Calculated properties

According to MS2, PbSiCSn [P3m1] (remark: doubtful: it includes the strain energy of another functional's geometry) has a formation energy of 0.70 eV per atom.
According to DFT-LDA, LiGaS2 [P3m1] has an elastic tensor component C13 of 26.35 GPa, an elastic tensor component C33 of 72.19 GPa and an elastic tensor component C44 of 13.25 GPa.
According to DFT (PBEsol), TiTa2V5C4 [P3m1, no. 156] has a D_calc of 8.420 g/cm3, an average nearest-neighbour interatomic distance of 2.057 Å, a cell parameter a of 2.956 Å, a length of lattice vector c of 18.56 Å and a ⟨d_NN⟩ (V site, 3-fold coordination) of 2.029 Å.
According to DFT (PBEsol), Mn2Te3 [R-3c, no. 167] (-0.8% biaxial strain in the (0001) plane) has a cell parameter a of 6.606 Å, a D_calc of 7.511 g/cm3, a longest Te bond length in the first coordination shell of 2.628 Å and a lattice strain Δd/d_0 of the (0001) planes of 0.501 %.
According to PBE+U, Ag8Cu3Cr2O10 [Cm] has a total magnetic moment per atom of 0.32 μB per atom.
According to MACE-MPA-0 (machine-learned potential), ZrTaSi2 [Pmmm, no. 47] (remark: without LO-TO splitting) has a maximum zone-center phonon frequency (no LO-TO splitting) of 351 1/cm.
According to r²SCAN+D3(BJ), NbOBr3 [C2/m] (remark: without LO-TO splitting) has a maximum zone-center phonon frequency (no LO-TO splitting) of 790 1/cm.
At the DFT (PBE) level, Li3SrAlTe4 [P-43m, no. 215] (-2% biaxial strain in the (001) plane) shows an orientationally averaged effective hole mass (harmonic average) of 0.773 m₀, a strain energy of 4.161 meV atom⁻¹ and an average in-plane normal stress (+ tensile, − compressive) of -0.980 GPa.
According to DFT (PBEsol), PdNiSi [P-62m, no. 189] (+3% uniaxial strain along [0001]) (remark: doubtful) has a strain energy of 2.411 meV atom⁻¹.
At the AM05 level, hexagonal-diamond Ge [P6_3/mmc, no. 194] (+2.4% shear strain between [11-20] and [0001]) shows a strain energy of 1.597 meV atom⁻¹ and a stress in shear of 0.870 GPa.
According to PBE+U, Pb2CoZnS4 [P4/mmm, no. 123] has an average DOS within approximately ±0.2 eV of the Fermi level of 0.154 states/eV per atom and a spin polarisation in the vicinity of the Fermi level of 1.09 %.
According to MACE-MPA-0 (machine-learned potential), IrCoGe2 [P2_1, no. 4] has a lowest zone-center optical phonon frequency (negative if imaginary) of 72.25 1/cm.
According to PET-OMAD-S (machine-learned potential), HgLi5 [P-6m2] has a compression modulus of 18 GPa.
At the PBE+U level, SnSrTi2O6 [P4mm] shows an electron effective mass m* of 1.03 m₀.
At the DFT (PBE) level, Nb2CN [Cmmm, no. 65] (Cmmm order) shows an average DOS within approximately ±0.4 eV of the Fermi level of 0.399 states/eV per atom.
According to rSCAN, ScFeAl2O6 [P-3m1, no. 164] (remark: not the ground state) has an electron effective mass m* of 2.20 m₀.